Calculated properties

* a-InZnO (In:Zn = 1:5), In atom (neighbours O at 2.15, 2.16, 2.22 and 2.23 Å; nearest metal Zn at 2.93 Å; 1.97 Å from the defect) with the most spin in its sphere at an O vacancy (charge +1; the missing O was bonded to 3 In; nearest metals In at 2.0 Å, In at 2.0 Å, In at 2.2 Å, Zn at 3.2 Å and Zn at 3.2 Å): r²SCAN (remark: a learned potential made the glass; it may ionize in a larger cell; this form is never the stable one in HSE06) l = 0 component of the spin population in the atom's PAW augmentation sphere 0.074 electrons, p-orbital spin population in the atom's PAW sphere 0.053 electrons, d spin density integrated over the atom's PAW sphere 0.005 electrons